DFT results

HSE06 gives the InYBa2Se5(100) surface (No. 36) (terminated by InYBa2Se5 over InYBa2Se5, from the bulk band edges) an ionization energy of 5.36 eV. r²SCAN predicts that the CdCu2SiSe2S2(101) surface (No. 5) (terminated by CdCu2SiSe2S2 over CdCu2SiSe2S2, from the bulk band edges) has an ionization energy of 5.38 eV. r2SCAN+U predicts that the CoNaCs2F6(11-1) surface (No. 12) (terminated by Cs over F, from the bulk band edges) has an ionization energy of 6.29 eV. HSE06 predicts that the (001) surface of WOF3 (P212121) (ending in half a plane of F over W, from the bulk band edges) has an ionization energy of 7.38 eV.